* orthorhombic KCu2NbS4 (Ama2, #40), carriers: both: HSE06 minimum vertical separation between the two highest valence bands near the VBM (HSE06) 0.10 eV
* tetragonal CoNi4Be (P4/mmm, #123): r2SCAN+DMFT at 600 K with a fixed double counting, paramagnetic DMFT spectral gap in the paramagnetic state 0.0 eV, largest DMFT instantaneous local moment m_inst along the spin quantisation axis 1.61 Bohr magnetons, largest PM-state long-lived site magnetic moment along one axis calculated with DMFT 0.91 Bohr magnetons
* hexagonal Hf6NiAl2 (P-62m, #189), temperature: 300: r2SCAN proportion of heat-carrying phonon scattering due to four-phonon interactions in an r2SCAN BTE calculation at 300 K 9.3 %, phonon mean free path at 50% cumulative lattice thermal conductivity at 300 K (BTE, r2SCAN) 27.4 nm
* monoclinic Zr2TaTe6 (C2/m, #12): derived from VASP (r2SCAN) and from the RPA on formation and cohesion (on r2SCAN's orbitals) shift in formation energy E_f on going from DFT to RPA 0.052 eV atom⁻¹
* cubic Fe3NiN (Pm-3m, #221), (111) face: r2SCAN specific surface energy 1.99 J/m2
* monoclinic KFeTi3O8 (Cm, #8): spin-polarised G₀W₀@HSE06 height of the lowest empty d state above the conduction band bottom from one-shot GW on top of HSE06 0.00 eV
* rhombohedral Mn2FeNbO6 (R3, #146): r2SCAN+U, by a search for non-collinear orders net magnetic moment (non-collinear calculation) 0.00 μB per formula unit
* rhombohedral Nb3O (R-3c, #167), (11-23) face: r2SCAN specific surface energy 1.79 J/m2